DFT results

scalar-relativistic r2SCAN predicts that a pair of neutral N and Cl atoms in vacuum (lowest electronic state found, positive if the Cl end is positive) has a μ at 1.4 Å separation of 1.72 D. ωB97M-V//ωB97X-D3(BJ) gives the gas-phase dissociative electron attachment e⁻ + Ga(SiH3)2 → Ga(SiH3) + SiH3⁻ (remark: not checked against measurements) a 0 K thermochemical threshold energy of -0.02 eV. r2SCAN predicts that a freestanding 4.02-nm-thick (100)-oriented thin film of TiN (Fm-3m, no. 225) (19 atomic layers, 300 K, current along [001]) (remark: not checked against measurements) has a ballistic electrical conductance per unit transverse length of 57.4 G₀/nm, a ballistic conductance per unit cross-sectional area of 1.11 ×10¹⁵ S/m², a bulk-normalized ballistic conductance per area of 0.982 and a bulk-normalized conductivity (CRTA, same τ as bulk) of 0.920. DD-RSH-CAM gives P replacing O in tetragonal perovskite BaTiO3 (on the 1b site with 2 Ti neighbours at a mean 2.05 Å) (remark: the perfect host is probably unstable at 0 K) a distance between P and its nearest neighbor O in the +5 charge state of 1.53 Å, a distance of the P atom from the lattice site, charge +5 of 1.52 Å, a distance between P and its nearest neighbor Ti in the -1 charge state of 2.19 Å and a distance of the P atom from the lattice site, charge -1 of 0.12 Å.